Simulation summary

Within DD-r2SCAN, a vacant O site complexed with substitutional S on the O site in low quartz (SiO2) (net spin 1 μB at charge +1 and 0 μB at charge 0, in a metastable form at charge +1) (remark: one charge is never the lowest (negative U); from an extrapolated curve; such barriers missed their lab check, and real ones can be far lower) is found to have a classical hole trapping barrier from configuration-coordinate potential energy curves, defect charge 0 before capture of 1.21 eV. Within DD-r2SCAN, La on Hf's site next to interstitial H in monoclinic HfO2 (space group P21/c) (net spin 1 μB at charge -1 and 0 μB at charge -2, in a metastable form at charge -1) (remark: one charge is never the lowest (negative U); the host also self-traps holes; from an extrapolated curve; such barriers missed their lab check, and real ones can be far lower) is found to have a classical hole trapping barrier from configuration-coordinate potential energy curves, defect charge -2 before capture of 0.66 eV. Within r²SCAN, B on Ga's site in wurtzite GaN (space group P63mc) (net spin 1 μB at charge +1 and 0 μB at charge 0) (remark: one charge would lose its carrier to a band; such barriers missed their lab check, and real ones can be far lower) is found to have a classical barrier for electron capture at charge state +1 (configuration-coordinate diagram) of 2.13 eV. Within HSE, substitutional Ge on the N site in β-Si3N4 (space group #176) (on the N site with 3 Si neighbours at a mean 1.73 Å, net spin 0 μB at charge +1 and 1 μB at charge 0) (remark: one charge is never the lowest (negative U); from an extrapolated curve; such barriers missed their lab check, and real ones can be far lower) is found to have a classical barrier for electron capture at charge state +1 (configuration-coordinate diagram) of 0.25 eV. Zn on Si's site next to interstitial H in diamond cubic Si (space group Fd-3m) (net spin 1 μB at charge 0 and 0 μB at charge -1) was studied in DD-r2SCAN (remark: the carrier changes its orbital on the way; from an extrapolated curve; such barriers missed their lab check, and real ones can be far lower), where its classical barrier for electron capture at charge state 0 (configuration-coordinate diagram) equals 0.86 eV, its Marcus-theory energy barrier to electron capture, initial charge 0 equals 1.27 eV and its Marcus hole-capture barrier, q = -1 equals 0.04 eV. Within DD-r2SCAN, substitutional N on the O site in monoclinic Ga2O3 (on the O site with 3 Ga neighbours at a mean 1.91 Å, net spin 1 μB at charge +2 and 0 μB at charge +1, in a metastable form at charge +1) (remark: such barriers missed their lab check, and real ones can be far lower) is found to have a classical barrier for electron capture at charge state +2 (configuration-coordinate diagram) of 0.21 eV and a Marcus-theory energy barrier to electron capture, initial charge +2 of 0.08 eV. A vacancy of O in InGaZnO4 (space group P2/m) (with its cations ordered, on the O site with 1 Ga + 3 In neighbours at a mean 2.15 Å, net spin 0 μB at charge +2 and 1 μB at charge +1, in a metastable form at charge +1) was studied in HSE (remark: one charge is never the lowest (negative U); such barriers missed their lab check, and real ones can be far lower), where its classical hole trapping barrier from configuration-coordinate potential energy curves, defect charge +1 before capture equals 0.88 eV. Within r²SCAN, a vacancy of Zr in monoclinic ZrO2 (space group P21/c) (net spin 0 μB at charge 0 and 1 μB at charge -1) (remark: a lower electronic state was found; one vibration describes it poorly; from an extrapolated curve; such barriers missed their lab check, and real ones can be far lower) is found to have a classical barrier for electron capture at charge state 0 (configuration-coordinate diagram) of 0.04 eV. Within HISS, the Pt interstitial in 4H-SiC (net spin 0 μB at charge +2 and 1 μB at charge +1) (remark: from an extrapolated curve; such barriers missed their lab check, and real ones can be far lower) is found to have a classical hole trapping barrier from configuration-coordinate potential energy curves, defect charge +1 before capture of 0.01 eV.